Computed values

gas-phase reaction BeEt2 → BeHEt + C2H4
functional: transition-state theory on r²SCAN-D4//PBE0-D3(BJ)
remark: not checked against measurements; the saddle lies below the separated products
log10 k∞ (s⁻¹) at 200 °C: -0.4
log10 k∞ (s⁻¹) at 300 °C: 1.9
log10 k∞ (s⁻¹) at 400 °C: 3.5

monoclinic InGaZnO₄ (space group #10), H–Li complex (Hᵢ–Li_Zn), Ga and Zn ordered in rows, charge 0, C1 symmetry, atom: the defect's Li, with 1 H and 5 O as neighbours
functional: r2SCAN
Einstein wavenumber ν̃_E in the stiffest direction with the remaining atoms held fixed: 530 1/cm
Einstein-oscillator wavenumber ν̃_E for one atom vibrating along its second-stiffest axis in an otherwise rigid lattice: 482 1/cm
ν̃_E (softest axis, all other atoms fixed): 265 1/cm

freestanding (001)-oriented HfO₂ thin film 6 cation layers thick, cut from the ferroelectric orthorhombic Pca2_1 phase, polar axis c, each side gains 2 NH₃ for every 26 Å² cell, face names follow the film's polarization when cut
functional: r²SCAN on r²SCAN+rVV10 geometries
remark: not checked against measurements; the film left that phase as it relaxed, and what it became depends on the search
surface excess energy per unit area relative to the parent crystal and gaseous NH₃ at 0 K, averaged over both sides: 0.529 J m⁻²
ΔE vs. bulk m-phase (P21/c) and free NH₃ at 0 K: 205.9 meV per cation

ferroelectric Pca2_1 Hf₀.₅Zr₀.₅O₂(001) film sandwiched between W(110) electrodes under short-circuit conditions, 8-cation-layer monodomain film, cation-ordered, sharp interfaces, bcc W electrodes strained to the film lattice, 1/2 excess N per terminal cation at the top interface, P referenced to cubic fluorite and directed away from the top electrode
functional: PBEsol on r²SCAN+rVV10 geometries
remark: not checked against measurements; includes any change in the interface's reconstruction
energy relative to the stoichiometric interface (N₂ reference at 0 K, uncorrected): -2.10 eV per N added

Si(100)-(2×1) slab fully H-capped at the dimers, one H per dimer atom, etch step (*O)(*Si)(*SiH)SiF + HF(g) → (*O)(*Si)SiF2 + *SiH2 (HF breaking the Si-Si dimer bond; O inserted in one of its back bonds), simulation cell with a 1.18 nm² cross-section parallel to the surface
functional: rev-vdW-DF2//r²SCAN+rVV10
remark: r2SCAN+rVV10 missed its lab check on barriers
intrinsic activation energy (relative to the adsorbed reactant): 1.42 eV
saddle-point energy relative to the separated reactants: 1.10 eV
transition-state energy relative to the final state, ETS − EFS: 2.83 eV

free pair of neutral technetium atoms, spin-polarized (unrestricted), lowest state found
functional: scalar-relativistic r²SCAN
net number of unpaired electrons at 1.6 Å: 2
net number of unpaired electrons at 1.8 Å: 2

a-In–Ga–Zn–O with cation ratio In:Ga:Zn = 3:1:2, O atom (bonded to 1 In and 2 Ga; 2.45 Å from the defect) at interstitial H (charge -1; as H on metal; nearest metals Zn at 1.8 Å, In at 1.8 Å, Ga at 2.3 Å, Zn at 2.6 Å and In at 3.5 Å)
functional: r2SCAN
remark: such values missed their lab check; a learned potential made the glass; usually not the lowest form at this charge
nuclear quadrupole coupling constant C_Q of ¹⁷O: 5.34 MHz
ηQ: 0.54

α-Al₂O₃, interstitial N (Nᵢ), charge +1, spin 1, about C1 symmetry, nucleus: Al with 5 O at 1.78 to 2.00 Å and 1 N at 1.90 Å, 1.9 Å from the atom with the most spin
functional: DD-PBE0 on HSE06 geometries
remark: a lower, rearranged state exists; the ground state is unsure; the isotropic part lacks core polarization
isotropic hyperfine parameter a for ²⁷Al: 23.4 MHz
²⁷Al dipolar hyperfine coupling b (A∥ = a_iso + 2b): 5.07 MHz